First-principles data

## amorphous SiB0.081C0.371N0.161 (mass density 2.486 g cm⁻³)
r²SCAN with HSE06's shift results
remark: a learned potential made the glass; this method failed a lab check: refractive index
n(633 nm): 3.376

## amorphous hafnium yttrium oxide (Y/(Hf+Y) = 0.48)
r²SCAN with HSE06's shift results
remark: a learned potential made the glass
calculated E_Tauc: 5.54 eV
n(633 nm): 2.048

## amorphous IGZO (In:Ga:Zn = 37:32:31)
r2SCAN results
remark: a learned potential made the glass
static dielectric constant ε0: 14.3

## amorphous hafnium tantalum aluminum oxide (Ta/(Hf+Ta+Al) = 0.25, Al/(Hf+Ta+Al) = 0.08)
r²SCAN with HSE06's shift results
remark: a learned potential made the glass
calculated E_Tauc: 5.01 eV
n(633 nm): 2.095

## amorphous Se-In-Ge-Sb (20 at.% In, 13 at.% Ge and 8 at.% Sb, balance Se)
r2SCAN results
remark: a learned potential made the glass
static dielectric constant ε0: 19.7

## amorphous hafnium niobium silicon oxide (Nb/(Hf+Nb+Si) = 0.28, Si/(Hf+Nb+Si) = 0.19)
r²SCAN+rVV10 results
remark: a learned potential made the glass
ρ: 6.443 g/cm^3
modulus of elasticity in tension: 98.4 GPa
avg. CN of cations: 5.61
mean bond length: 1.993 Å
formation energy per atom: -3.29 eV atom⁻¹

## amorphous silicon boron zirconium oxide (B/(Si+B+Zr) = 0.16, Zr/(Si+B+Zr) = 0.16)
r²SCAN+rVV10 results
remark: a learned potential made the glass
ρ: 2.605 g/cm^3
modulus of elasticity in tension: 59.2 GPa
avg. CN of cations: 4.09
mean bond length: 1.685 Å
formation energy per atom: -2.99 eV atom⁻¹

## amorphous boron silicon oxide (Si/(B+Si) = 0.5)
r2SCAN results
remark: a learned potential made the glass
static dielectric constant ε0: 3.69

## amorphous SiCaAlON (23.3 at.% Si, 15.8 at.% Ca, 4.8 at.% Al, 29.2 at.% O and 26.9 at.% N)
r2SCAN results
remark: a learned potential made the glass
static dielectric constant ε0: 10.2

## amorphous tantalum silicon oxide (Ta0.9Si0.1O2.45)
r²SCAN with HSE06's shift results
remark: a learned potential made the glass
calculated E_Tauc: 4.75 eV
n(633 nm): 2.051

## amorphous BSiON (20.8 at.% B, 20.8 at.% Si, 29.2 at.% O and 29.2 at.% N)
r²SCAN with HSE06's shift results
remark: a learned potential made the glass
calculated E_Tauc: 4.97 eV
n(633 nm): 1.707

## amorphous Co60Fe19B16Si5
r2SCAN results
remark: a learned potential made the glass
ρ: 7.969 g/cm^3
mean coordination number (MCN): 12.1
mean bond length: 2.437 Å
formation energy per atom: -0.00500 eV atom⁻¹